PET-MAD-S 1.6 (machine-learned potential) gives Au2BeF4 (I-42m, No. 121) a formation energy per atom of -1.73 eV atom⁻¹.
GGA-PBEsol gives Al3As2P (Immm, No. 71) a formation energy per atom of -0.27 eV atom⁻¹.
HSE06 hybrid DFT gives LuAlB2O6 (R-3) a formation energy per atom of -3.06 eV atom⁻¹.
GGA-PBEsol gives CdF6Hf (P3, No. 143) a formation energy per atom of -3.08 eV atom⁻¹.
r2SCAN meta-GGA gives Ag8Ta (I4/mmm, No. 139) a formation energy per atom of 0.21 eV atom⁻¹.
GGA-PBEsol gives CuNi2Sb (P4/mmm, No. 123) a formation energy per atom of -0.09 eV atom⁻¹.
MACE-MPA-0 (machine-learned potential) predicts that TaCu3 (Pmmn) has a formation energy per atom of 0.10 eV atom⁻¹.
r2SCAN meta-GGA predicts that Fe3SbW2 (P63/mmc, No. 194) (remark: doubtful) has a formation energy per atom of 0.25 eV atom⁻¹.
HSE06 hybrid DFT predicts that Ni4RuTa (F-43m, No. 216) (remark: doubtful) has a formation energy per atom of -0.17 eV atom⁻¹.
r2SCAN meta-GGA gives CdCs2S2 (Ibam, No. 72) a formation energy per atom of -1.20 eV atom⁻¹.
GGA-PBEsol gives Ag2HfO4Rb2 (C222, No. 21) a formation energy per atom of -1.48 eV atom⁻¹.
r2SCAN+D3(BJ) gives AsBiTe3 (C2/m, No. 12) a formation energy per atom of -0.09 eV atom⁻¹.